Calculated properties

Formula	Symmetry	Functional	Remark	net spin moment [μ_B/atom]
ordered Hf0.5Ti0.5O2	P2/c, no. 13	r2SCAN+U	-	0.00
LiAgI2	I-42d, no. 122	r2SCAN+rVV10	-	0.00
ScPd6Sn	P4/mmm, no. 123	r2SCAN	-	0.00
orthorhombic lanthanum scandate	-	HSE06	-	0.00
HfTa3N6	Ia-3, no. 206	r2SCAN	-	0.00
TiIrZn	P63/mmc, no. 194	r2SCAN	the magnetic order is undecided	0.11
Ag8Cd15Al8ReO32	P1, no. 1	r2SCAN	the magnetic order is undecided	0.05
Ba2Pd3	Cmcm, no. 63	r2SCAN	-	0.00
Li13Sn5	P-3m1, no. 164	r2SCAN+rVV10	-	0.00
ThB2O5	C2/c, no. 15	r2SCAN	-	0.00
CeIrGe	Pnma, no. 62	r2SCAN	-	0.29
Bi2InO4F	P4/mmm, no. 123	r2SCAN	-	0.00
GdAu2	I4/mmm, no. 139	r2SCAN	-	0.00
Cu8Be15PdGa8Te32	P-4, no. 81	HSEsol	-	0.00
Y2O3	R-3	r2SCAN	-	0.00
tin(IV) fluoride	I4/mmm, no. 139	r2SCAN+rVV10	-	0.00